[r2SCAN with HSE06 band edges] triclinic Bi₆Ti₃TeO₁₈ (#1), O vacancy, lattice site 1a (0.39 0.04 0.91), growth environment most favourable for its incorporation (remark: further charges may be stable): formation energy in the +2 charge state with the Fermi level at the valence band maximum = -2.65 eV, formation energy in the +1 charge state with the Fermi level at the valence band maximum = 0.63 eV, formation energy in the 0 charge state with the Fermi level at the valence band maximum = 3.78 eV
[r2SCAN+rVV10 with HSE06 band edges] triclinic C₂₈H₁₆Cu₂FeN₁₂ (#2), Si dopant on a N site, 2i site at (0.12, 0.09, 0.86): acceptor level (−/0) above E_v = 1.43 eV, acceptor level (−/0) below E_c = 1.29 eV